DFT results

With PBEsol, we obtain for ZrPdGa in #194 a single-crystal elastic constant C33 of 172.2 GPa, a single-crystal elastic constant C44 of 39.47 GPa, a VRH Poisson's ratio of 0.331, a longitudinal acoustic velocity (polycrystalline average) of 4.956 km s⁻¹, a speed of sound (shear waves, polycrystal) of 2.491 km s⁻¹ and an elastic-constant Debye temperature T<sub>D</sub> of 326.3 K.
Calculations on SrPbTe<sub>2</sub> in #123 with PBEsol yield a single-crystal elastic constant C33 of 102.9 GPa, a single-crystal elastic constant C44 of 10.99 GPa, a VRH Poisson's ratio of 0.272, a longitudinal acoustic velocity (polycrystalline average) of 3.244 km s⁻¹, a speed of sound (shear waves, polycrystal) of 1.816 km s⁻¹ and an elastic-constant Debye temperature T<sub>D</sub> of 184.3 K.
Calculations on Ba<sub>5</sub>Sb<sub>2</sub>OTe in #123 with PBEsol yield a single-crystal elastic constant C33 of 64.07 GPa, a single-crystal elastic constant C44 of 14.36 GPa, a VRH Poisson's ratio of 0.266, a longitudinal acoustic velocity (polycrystalline average) of 3.411 km s⁻¹, a speed of sound (shear waves, polycrystal) of 1.925 km s⁻¹ and an elastic-constant Debye temperature T<sub>D</sub> of 191.1 K.
Calculations on VMoNi8 in P4/m with r2SCAN yield a single-crystal elastic constant C33 of 319.0 GPa, a single-crystal elastic constant C44 of 142.3 GPa, a VRH Poisson's ratio of 0.325, a longitudinal acoustic velocity (polycrystalline average) of 6.326 km s⁻¹, a speed of sound (shear waves, polycrystal) of 3.219 km s⁻¹ and an elastic-constant Debye temperature T<sub>D</sub> of 482.0 K.
Calculations on Pt5CuSi in P4/mmm with PBEsol yield a single-crystal elastic constant C33 of 309.6 GPa, a single-crystal elastic constant C44 of 88.23 GPa, a VRH Poisson's ratio of 0.349, a longitudinal acoustic velocity (polycrystalline average) of 4.507 km s⁻¹, a speed of sound (shear waves, polycrystal) of 2.170 km s⁻¹ and an elastic-constant Debye temperature T<sub>D</sub> of 296.1 K.
Calculations on La<sub>4</sub>Zn<sub>2</sub>Ga in #166 with HSE06 yield a single-crystal elastic constant C33 of 77.94 GPa, a single-crystal elastic constant C44 of 11.36 GPa, a VRH Poisson's ratio of 0.336, a longitudinal acoustic velocity (polycrystalline average) of 3.048 km s⁻¹, a speed of sound (shear waves, polycrystal) of 1.517 km s⁻¹ and an elastic-constant Debye temperature T<sub>D</sub> of 164.0 K.
With r2SCAN, we obtain for TaZrSe<sub>2</sub> in #194 a single-crystal elastic constant C33 of 311.7 GPa, a single-crystal elastic constant C44 of 8.65 GPa and a VRH Poisson's ratio of 0.344.
With r2SCAN, we obtain for Hf<sub>2</sub>NbMo<sub>3</sub> in #166 a single-crystal elastic constant C33 of 289.6 GPa, a single-crystal elastic constant C44 of 61.18 GPa, a VRH Poisson's ratio of 0.341, a longitudinal acoustic velocity (polycrystalline average) of 5.036 km s⁻¹, a speed of sound (shear waves, polycrystal) of 2.477 km s⁻¹ and an elastic-constant Debye temperature T<sub>D</sub> of 313.8 K.
Calculations on CaSnCl<sub>6</sub> in #148 (at the lattice parameters of CaTiCl<sub>6</sub>) with HSE06 yield a single-crystal elastic constant C33 of 48.77 GPa, a single-crystal elastic constant C44 of 20.44 GPa, a VRH Poisson's ratio of 0.266, a longitudinal acoustic velocity (polycrystalline average) of 3.784 km s⁻¹, a speed of sound (shear waves, polycrystal) of 2.137 km s⁻¹ and an elastic-constant Debye temperature T<sub>D</sub> of 238.9 K.
With PBEsol, we obtain for Ni<sub>5</sub>CuIn<sub>9</sub> in #157 a single-crystal elastic constant C33 of 218.5 GPa, a single-crystal elastic constant C44 of 58.12 GPa, a VRH Poisson's ratio of 0.287, a longitudinal acoustic velocity (polycrystalline average) of 4.505 km s⁻¹, a speed of sound (shear waves, polycrystal) of 2.464 km s⁻¹ and an elastic-constant Debye temperature T<sub>D</sub> of 315.0 K.
Calculations on Ir<sub>8</sub>Li<sub>3</sub>ZnGe<sub>4</sub> in #139 with PBEsol yield a single-crystal elastic constant C33 of 333.8 GPa, a single-crystal elastic constant C44 of 72.42 GPa, a VRH Poisson's ratio of 0.308, a longitudinal acoustic velocity (polycrystalline average) of 4.632 km s⁻¹, a speed of sound (shear waves, polycrystal) of 2.442 km s⁻¹ and an elastic-constant Debye temperature T<sub>D</sub> of 345.2 K.
With PBEsol, we obtain for NbRuN in #129 a single-crystal elastic constant C33 of 451.5 GPa, a single-crystal elastic constant C44 of 141.0 GPa, a VRH Poisson's ratio of 0.285, a longitudinal acoustic velocity (polycrystalline average) of 7.249 km s⁻¹, a speed of sound (shear waves, polycrystal) of 3.976 km s⁻¹ and an elastic-constant Debye temperature T<sub>D</sub> of 580.3 K.